PdLiKCl6 [P312, no. 149] was studied in LDA, where its Debye characteristic temperature from elastic data equals 192.7 K.
Within PET-OMAD-S (machine-learned potential), IrPtPd2Ge4 [Pm] is found to have a transverse sound velocity vt of the polycrystalline aggregate of 2.218 km/s and a Debye characteristic temperature from elastic data of 295.6 K.
Within HSE06, the (110) surface of PtIn5 [I4/mcm] (3.5 Å film) (remark: doubtful: it includes the strain energy of another functional's geometry) is found to have a specific surface energy of 0.63 J m⁻².
Within PBEsol, the (10-10) facet of SnCe [P63/mmc, no. 194] (7.5 Å film) is found to have a theoretical E_gap of 0.00 eV.